Calculated properties

At the PBEsol on HSE06 geometries level, a Si dangling bond (backed by two Ge and one Si) with Sb in place of the Si (charge 0; 0.2 Å into the Si0.75Ge0.25 from the Si0.75Ge0.25/SiO2 interface at the channel's lower face; nearest its centre are Sb at 0.0 Å, Ge at 2.6 Å and Ge at 2.6 Å) in a stack of HfO2/SiO2 on Si0.75Ge0.25(001) strained to Si (remark: atoms' shifts narrowly missed their lab check; one small model of the interface; the alloy is an ordered stand-in) shows a mean initial-state Ge 2p core-level shift (CLS) in binding energy due to the defect for 2 atoms at 2.6 Å from its centre of 0.08 eV, a defect-induced Si 2p BE shift in the initial-state approximation (one atom, 2.6 Å from the defect center) of 0.07 eV, a defect-induced O 1s BE shift in the initial-state approximation (one atom, 3.3 Å from the defect center) of -0.01 eV, a mean initial-state O 1s core-level shift (CLS) in binding energy due to the defect for 3 atoms at 3.4 Å from its centre of 0.02 eV, a defect-induced Si 2p BE shift in the initial-state approximation (one atom, 3.4 Å from the defect center) of 0.04 eV and a defect-induced O 1s BE shift in the initial-state approximation (one atom, 3.6 Å from the defect center) of 0.01 eV.

According to PBEsol on HSE06 geometries, interstitial H (charge -1; 1.0 Å into the amorphous GeO2 from the interface; nearest its centre are H at 0.0 Å, O at 1.0 Å and Ge at 2.0 Å) in a stack of GeO₂/Ge(001) interface (remark: atoms' shifts narrowly missed their lab check; one small model of the interface; includes a wider rearrangement of the stack; atoms move off their sites; the H stays a proton, with its electrons on the stack's own atoms) has a defect-induced Ge 2p BE shift in the initial-state approximation (one atom, 3.6 Å from the defect center) of -0.12 eV, a defect-induced Ge 2p BE shift in the initial-state approximation (one atom, 3.7 Å from the defect center) of -0.13 eV, a defect-induced O 1s BE shift in the initial-state approximation (one atom, 4.0 Å from the defect center) of -0.15 eV and a defect-induced Ge 2p BE shift in the initial-state approximation (one atom, 4.0 Å from the defect center) of -0.07 eV.